DFT results

The band of the antisymmetric Si-O stretch of O bonded to two Si (mixed with the O-C stretch of CH3 bonded to O; one mode per cell) at the reacting site after the step O-H* + SiPh(OMe)3 → O-SiPh(OMe)2* + MeOH on a-SiO$_{2}$ surface at a coverage of 4.1 OH/nm² (slab model with a cell area of 1.5 nm²) was studied in rev-vdW-DF2 (remark: one small patch, and a learned potential made the glass; the product may have lower forms), where its average bond length for the stretching mode equals 1.655 Å.